{"formula": "ordered Cs0.5K0.5InCl3", "sg": "R3", "xc": "PBEsol", "remark": "doubtful: the cell and its end members may not have kept one structure", "mixing energy relative to KInCl3 and CsInCl3 in the R3 structure [meV/atom]": 4.424}